{"compound": "TaWSi4", "space_group": "No. 12", "system": "substitutional germanium on the silicon site (Ge_Si) (next to 5 Si, 4 Ta and 1 W), 1 in every 24 substituted", "method": "GGA-PBEsol", "electronic density of states near the Fermi level (within about 0.4 eV) [states/eV per atom]": 0.249}
{"compound": "AuCu6Sn5", "space_group": "No. 187", "method": "AM05", "electronic density of states near the Fermi level (within about 0.4 eV) [states/eV per atom]": 0.365}
{"compound": "Cu3Al", "space_group": "No. 194", "system": "neutral hydrogen at an interstitial site (H_i), 24-atom simulation cell", "method": "HISS", "electronic density of states near the Fermi level (within about 0.4 eV) [states/eV per atom]": 0.212}
{"compound": "Sc8As3SeS4", "space_group": "No. 166", "system": "substitutional tellurium on the sulfur site (Te_S) (site 1 of 2), 1 in every 8 substituted", "method": "GGA-PBEsol", "electronic density of states near the Fermi level (within about 0.4 eV) [states/eV per atom]": 0.434}
{"compound": "Ag4CuAl3", "space_group": "No. 10", "method": "r²SCAN", "electronic density of states near the Fermi level (within about 0.4 eV) [states/eV per atom]": 0.244}
{"compound": "CrPd5P", "space_group": "No. 123", "system": "substitutional arsenic on the phosphorus site (As_P), 1 in every 4 substituted", "method": "r²SCAN", "electronic density of states near the Fermi level (within about 0.4 eV) [states/eV per atom]": 0.634, "spin polarization near the Fermi level [%]": 65.44, "net spin magnetisation per cell [μB]": 14.62, "maximum atom-resolved spin moment [μB]": 3.625}
{"compound": "LaIrZn11", "space_group": "No. 2", "method": "GGA-PBEsol", "electronic density of states near the Fermi level (within about 0.4 eV) [states/eV per atom]": 0.352}
{"compound": "Ca2AlF8", "space_group": "No. 12", "method": "HSE06", "electronic density of states near the Fermi level (within about 0.4 eV) [states/eV per atom]": 0.590}
{"compound": "Ba8Sr6Ir", "space_group": "R-3", "system": "neutral Sr vacancy, 30-atom cell", "method": "GGA-PBEsol", "electronic density of states near the Fermi level (within about 0.4 eV) [states/eV per atom]": 1.297}
{"compound": "orthorhombic platinum monosilicide", "system": "substitutional copper on the platinum site (Cu_Pt), 1 in every 16 substituted", "method": "r2SCAN+SOC", "electronic density of states near the Fermi level (within about 0.4 eV) [states/eV per atom]": 0.251}
{"compound": "Pt2Te3", "space_group": "No. 167", "system": "substitutional gold on the platinum site (Au_Pt), 1 in every 12 substituted", "method": "r²SCAN", "electronic density of states near the Fermi level (within about 0.4 eV) [states/eV per atom]": 0.455}
{"compound": "MgZr2Rh", "space_group": "P4mm", "system": "neutral Rh vacancy, 32-atom cell", "method": "HSE06", "electronic density of states near the Fermi level (within about 0.4 eV) [states/eV per atom]": 0.461}
{"compound": "Ca2YAg", "space_group": "No. 99", "system": "neutral silver vacancy (V_Ag), 32-atom simulation cell", "method": "HSE06", "electronic density of states near the Fermi level (within about 0.4 eV) [states/eV per atom]": 0.855}
{"compound": "Ir4Cu", "space_group": "I4/m", "method": "rev-vdW-DF2", "electronic density of states near the Fermi level (within about 0.4 eV) [states/eV per atom]": 0.940}
{"compound": "TiNi3Si4", "space_group": "No. 26", "method": "GGA-PBEsol", "electronic density of states near the Fermi level (within about 0.4 eV) [states/eV per atom]": 0.443}
{"compound": "C54 titanium disilicide", "system": "substitutional cadmium on the silicon site (Cd_Si), x_Cd = 25%", "method": "r²SCAN", "electronic density of states near the Fermi level (within about 0.4 eV) [states/eV per atom]": 0.690}